a-SiO₂ slab with 4.1 surface OH per nm², reaction [C4H9O3P]H* + MoOCl4 → [C4H9O3P]MoOCl3* + HCl at a full inhibitor layer of butylphosphonic acid (bound by BuPO3H2 + OH* → PC4H10O3* + H2O; 3.4 per nm²), 1.45 nm² cell, gas at 10 Pa by transition-state theory on optB88-vdW//r²SCAN+rVV10 (remark: not checked against measurements; a chelated product may be lower; an unconfirmed saddle; one patch of a glass that a learned potential made; the slab has a lower form; with estimated vibrations) -> log10 of the net rate per site in s⁻¹, ignoring competing reactions (250 °C) -0.3, log10 of the net rate per site in s⁻¹, ignoring competing reactions (400 °C) -0.3, log10 of the net rate per site in s⁻¹, ignoring competing reactions (550 °C) -0.2
non-crystalline InGaZnO₄, O atom (bonded to 1 In, 1 Ga and 2 Zn; to 1 In, 1 Ga and 1 Zn without the defect; 3.58 Å from the defect) at interstitial H (charge +1; as a hydroxyl; nearest metals Zn at 2.5 Å, Zn at 2.5 Å, In at 2.6 Å, In at 2.8 Å and In at 3.1 Å) by HSE06 on r²SCAN geometries (remark: such values missed their lab check; a learned potential made the glass; includes a lasting rearrangement of the glass) -> quadrupole coupling C_Q of ¹⁷O -2.97 MHz